Simulation summary

YLuSi₂O₇ [C2]; MS2 (remark: doubtful: it includes the strain energy of another functional's geometry); E_mix (ref. Lu₂Si₂O₇ and Y₂Si₂O₇, both C2/m) -0.453 meV/atom